Calculations on the aqueous cleavage of the Ge-Si bond of Ge(OH)-Si at a corner of a ten-atom cage cut from silicon and capped with H, as on a (111) face, with Si elsewhere (a cluster model of SiGe) by HF (3 further explicit waters, etchant at 1 mol/L, an alternative to the lowest path found, direct path with no adduct) with PBE0-D3(BJ)/SMD//B3LYP-D4 (remark: this method missed its lab check; rough, as a constrained structure stands in for a saddle; ωB97M-V's barriers for Ge and SiGe are far above those from measured etch rates) yield an overall free-energy barrier ΔG‡ (25 °C, largest climb from the reactants or any earlier minimum) of 155.5 kJ/mol.
Calculations on the aqueous cleavage of the Si-N bond of Si(OSi(OH)3)(OH)2-NHSiH3 (a cluster model of nitride with silica on it) by H2PO4⁻ (3 further explicit waters, etchant at 1 mol/L, associative path) with ωB97M-V/SMD//B3LYP-D4 (remark: this method missed its lab check; ωB97M-V's Si-N barriers are far below those from measured etch rates) yield an overall free-energy barrier ΔG‡ (25 °C, largest climb from the reactants or any earlier minimum) of 46.6 kJ/mol, a per-bond log10 TST rate (rate in s⁻¹) for 1 M etchant at T = 25 °C of 4.6 and an Eyring log(k_2/M⁻¹ s⁻¹) per bond at 25 °C and infinite dilution of 6.1.
With ωB97M-V/C-PCM//B3LYP-D4, we obtain for the aqueous cleavage of the B-O bond of [BF3-OH]⁻ by HF with H3O⁺ (3 further explicit waters, etchant at 1 mol/L, its parts already together, direct path with no adduct) (remark: this method missed its lab check) an overall free-energy barrier ΔG‡ (25 °C, largest climb from the reactants or any earlier minimum) of 76.6 kJ/mol and a log10 of the Eyring rate constant per bond (s⁻¹) at 25 °C and 1 M preassociated etchant of -0.6.
Calculations on hydrolytic cleavage of the cadmium–selenium bond of the CdSe model compound Cd(OH)(H2O)2-SeH by H3O⁺ in aqueous acid (3 further explicit waters, etchant at 1 mol/L, hydrolysis) with LC-ωPBE-D3(BJ)/SMD//B3LYP-D4 (remark: this method missed its lab check; a structure keeps a stray imaginary mode; the metal has fewer neighbors than in many solids, so may react far more easily than its film; the metal may hold too few waters; ωB97M-V's barriers on metals are below measured ones) yield an overall free-energy barrier ΔG‡ (25 °C, largest climb from the reactants or any earlier minimum) of 48.9 kJ/mol and a per-bond log10 TST rate (rate in s⁻¹) for 1 M etchant at T = 25 °C of 4.2.
Calculations on the attack of two HF on the Si–N bond of Si(OSiH3)(NH2)2–NHSiH3 (SiON cluster model) in water (3 further explicit waters, etchant at 1 mol/L, its parts already together, associative path) with LC-ωPBE-D3(BJ)/SMD//B3LYP-D4 (remark: this method missed its lab check; probably overstates the barrier, as another protonated group would leave first; another path, with a much lower barrier, may be taken instead; ωB97M-V's Si-N barriers are far below those from measured etch rates) yield an overall free-energy barrier ΔG‡ (25 °C, largest climb from the reactants or any earlier minimum) of 25.2 kJ/mol and a log10 of the Eyring rate constant per bond (s⁻¹) at 25 °C and 1 M preassociated etchant of 8.4.
With PBE0-D3(BJ)/SMD//B3LYP-D4, we obtain for the aqueous cleavage of the Si-Si bond of SiH(OSiH3)(SiH3)-SiH3 (a cluster model of silicon's native oxide) by water (helped by NH3) (3 further explicit waters, etchant at 1 mol/L, associative path) (remark: this method missed its lab check) an overall free-energy barrier ΔG‡ (25 °C, largest climb from the reactants or any earlier minimum) of 53.7 kJ/mol and a per-bond log10 TST rate (rate in s⁻¹) for 1 M etchant at T = 25 °C of 3.4.
With r2SCAN-D4/SMD//B3LYP-D4, we obtain for H3PO4-assisted hydrolysis of the Si-Br bond of Si(SiH3)3-Br (cluster model of halogen-etched Si) in water (3 further explicit waters, etchant at 1 mol/L, associative path) (remark: this method missed its lab check; another of the molecules may react from a side branch more easily; rough, as its top isn't a saddle) an overall free-energy barrier ΔG‡ (25 °C, largest climb from the reactants or any earlier minimum) of 36.8 kJ/mol and a per-bond log10 TST rate (rate in s⁻¹) for 1 M etchant at T = 25 °C of 6.3.
With ωB97M-V/C-PCM//B3LYP-D4, we obtain for the aqueous scission of the silicon–nitrogen bond in Si(CH3)2(NH2)-NHSiH3 (a molecular model for SiCN) by H3PO4 in the presence of H3O⁺ (3 further explicit waters, etchant at 1 mol/L, its parts already together, an alternative to the lowest path found, associative path) (remark: this method missed its lab check; rough, as a constrained structure stands in for a saddle; ωB97M-V's Si-N barriers are far below those from measured etch rates) an overall free-energy barrier ΔG‡ (25 °C, largest climb from the reactants or any earlier minimum) of 47.4 kJ/mol.
Calculations on the reaction in water of the OH⁻ anion with the silicon nitride model compound SiF3-NHSiH3 to break the Si–N bond (6 further explicit waters, etchant at 1 mol/L, an alternative to the lowest path found, associative path) with ωB97M-V/C-PCM//B3LYP-D4 (remark: this method missed its lab check; ωB97M-V's Si-N barriers are far below those from measured etch rates) yield an overall free-energy barrier ΔG‡ (25 °C, largest climb from the reactants or any earlier minimum) of 61.8 kJ/mol.
Calculations on the aqueous cleavage of the Ti-O bond of TiF3-OSi(OH)3 (a cluster model of a silicate of Ti) by acid hydrolysis with H3O⁺ (3 further explicit waters, etchant at 1 mol/L, hydrolysis) with ωB97M-V/SMD//B3LYP-D4 (remark: this method missed its lab check; the metal has fewer neighbors than in many solids, so may react far more easily than its film; the metal may hold too few waters; ωB97M-V's barriers on metals are below measured ones; forms with a further bridge, which can be much lower, were left out) yield an overall free-energy barrier ΔG‡ (25 °C, largest climb from the reactants or any earlier minimum) of 54.9 kJ/mol and a per-bond log10 TST rate (rate in s⁻¹) for 1 M etchant at T = 25 °C of 3.2.
With DLPNO-CCSD(T)/CBS//B3LYP-D4 plus ωB97M-V/SMD solvation, we obtain for the bond-breaking attack of HF with H3O⁺ on the Si–Si bond of the Si model cluster SiH2F-SiH3 in water (3 further explicit waters, etchant at 1 mol/L, its parts already together, an alternative to the lowest path found, direct path with no adduct) (remark: this method missed its lab check) an overall free-energy barrier ΔG‡ (25 °C, largest climb from the reactants or any earlier minimum) of 126.2 kJ/mol.
With PBE0-D3(BJ)/SMD//B3LYP-D4, we obtain for Si–N bond rupture upon H3PO4 attack on the silicon nitride model compound Si(NH2)2(OH)-NHSiH3 in aqueous media (3 further explicit waters, etchant at 1 mol/L, associative path) (remark: this method missed its lab check; probably overstates the barrier, as another protonated group would leave first; ωB97M-V's Si-N barriers are far below those from measured etch rates) an overall free-energy barrier ΔG‡ (25 °C, largest climb from the reactants or any earlier minimum) of 52.6 kJ/mol and a per-bond log10 TST rate (rate in s⁻¹) for 1 M etchant at T = 25 °C of 3.6.